DFT results

HSE06 predicts that Y$_{3}$AuZn$_{2}$ in P$\bar{3}$m1 has a V/N of 23.1 Å3/atom.
EAM (force field) gives Pd7Ag in Fm-3m a V/N of 14.9 Å3/atom.
HSE06 predicts that AgCuGa2O4 in P-6m2 has a V/N of 11.5 Å3/atom.
HSE12 predicts that CuMnAs in P4/nmm (remark: not the ground state; doubtful: it relaxed to a cell whose proportions differ from the given one's by over 8%) has a net spin moment of 1.64 Bohr magnetons per atom.
HSE06+D3 predicts that InSe in C2/m (-4.5% uniaxial strain along [001], other dimensions held) has a mean nearest-neighbour (NN) spacing of 2.656 Å, a minimum first-shell distance around Se of 2.656 Å and a maximum first-shell bond length around selenium of 2.665 Å.
r2SCAN gives CaAuSi in Pmma (remark: doubtful) an electronic DOS in a window of about ±0.2 eV centered on the Fermi energy of 0.273 states/eV per atom.
RS-DDH gives Cs$_{2}$TeCl$_{4}$I$_{2}$ in I4/mmm a computed energy band gap of 3.03 eV.
optPBE-vdW gives Heusler LuPd$_{2}$Sn an electronic DOS in a window of about ±0.2 eV centered on the Fermi energy of 0.460 states/eV per atom, a mean Fermi velocity ⟨v$_{F}$⟩ of 5.793 10⁵ m/s, a ħω_p (directional average) of 4.851 eV and a direction-averaged ρλ of 13.66 10⁻¹⁶ Ω m².
PBEsol gives SrCa$_{2}$Ga$_{4}$ in Immm (under biaxial strain of +3.6% in the (001) plane) a V/N of 26.6 Å3/atom.
rev-vdW-DF2 gives CuAgCdSiS$_{2}$Te$_{2}$ in C2 a V/N of 25.5 Å3/atom.
r2SCAN+rVV10 gives MgCdSi$_{2}$Sb$_{4}$ in I$\bar{4}$ a formation energy from the elements of -0.02 eV per atom.
r2SCAN predicts that EuFeGe$_{3}$ in I4mm has an electronic DOS in a window of about ±0.2 eV centered on the Fermi energy of 0.910 states/eV per atom, a degree of spin polarisation around E$_{F}$ of 15.27 %, a Hill shear modulus of 38.44 GPa, a Young's modulus (Voigt–Reuss–Hill average) of 98.33 GPa, a single-crystal elastic constant C11 of 122.2 GPa and a single-crystal elastic constant C12 of 47.27 GPa.
r2SCAN gives RbNaMgO$_{2}$ in C2/c (P = 15 GPa) a computed E$_{g}$^dir of 4.534 eV.
PBEsol predicts that PdInBi in P63mc has a computed energy band gap of 0.00 eV.
r2SCAN gives Hg$_{2}$Zn in P$\bar{3}$m1 (remark: doubtful: it relaxed to a cell whose proportions differ from the given one's by over 8%) a computed energy band gap of 0.00 eV.
r2SCAN gives Ti$_{2}$CuAl$_{3}$ in R$\bar{3}$m a V/N of 15.1 Å3/atom.